According to r²SCAN+rVV10, a Ta atom (in C8H24N4Ta; bonded to 4 N, and to 3 Ru of the surface) of the adsorbed product of the step Ta(NMe2)5 → Ta(NMe2)4* + NMe2* on uncovered (0001) face of ruthenium (surface coverage 0.99 nm⁻²) (remark: the product may have lower forms) has a Ta-N bond length (min) of 2.08 angstrom, a largest bonded Ta–N distance of 2.11 angstrom, a minimum adsorbate–substrate bond length d(Ta–Ru) of 2.65 angstrom, a d<sub>max</sub>(Ta–Ru) to the surface of 2.77 angstrom and a height relative to the topmost heavy atom of the surface before adsorption of 2.3 angstrom.
According to r²SCAN+rVV10, a Ta atom (in C8H24N4Ta; bonded to 4 N, and to 2 Si of the surface) of reacted Ta(NMe2)5 (split into C8H24N4Ta (on Si and Ti) and C2H6N (on Ti)) on clean C54 TiSi<sub>2</sub>(001) surface (surface coverage 0.64 nm⁻²) (remark: the thin slab distorts; the surface is metastable, as it has a lower form; other products may be lower) has a Ta-N bond length (min) of 2.03 angstrom, a largest bonded Ta–N distance of 2.31 angstrom, a minimum adsorbate–substrate bond length d(Ta–Si) of 2.62 angstrom, a d<sub>max</sub>(Ta–Si) to the surface of 2.64 angstrom and a height relative to the topmost heavy atom of the surface before adsorption of 2.2 angstrom.
At the r²SCAN+rVV10 level, a Ta atom (in a molecule with no bond to the surface; bonded to 5 N) of intact adsorbed Ta(NMe2)5 on amorphous SiO<sub>2</sub> surface at a coverage of 4.1 OH per nm² (surface coverage 0.69 nm⁻²) (remark: one small patch, and a learned potential made the glass; the surface is metastable, as it has a lower form; at best metastable, as a reacted form is lower) shows a Ta-N bond length (min) of 2.01 angstrom, a largest bonded Ta–N distance of 2.06 angstrom and a height relative to the topmost heavy atom of the surface before adsorption of 1.6 angstrom.
At the r²SCAN+rVV10 level, a surface Ta atom (bonded to 5 N, and to F of the adsorbate; 0.5 Å below the adsorbate-free surface's top heavy atom; one of 3 alike) beside reacted hexafluorobutadiene (split into C4F2 (on N and Ta) and 4 × F (on Ta)) on TaN(100) (cubic, clean, distorted) (surface coverage 0.65 nm⁻²) (remark: the thin slab distorts; the surface is metastable, as it has a lower form; other products may be lower) shows a Ta-N bond length (min) of 2.14 angstrom, a largest bonded Ta–N distance of 2.34 angstrom and a length of the Ta-F bond to the adsorbed species of 1.91 angstrom.